Simulation summary

MnIr5Ga4 [P4/mmm] by r2SCAN (remark: metallic, and in good metals electrons carry most of the heat) -> ratio of bulk modulus to shear modulus 2.61, longitudinal elastic wave velocity (v_l) 4.83 km/s, transverse elastic wave velocity v_t 2.43 km/s, v_m 2.73 km/s, Debye temperature 338 K, glass limit of κ_lat 0.93 W/mK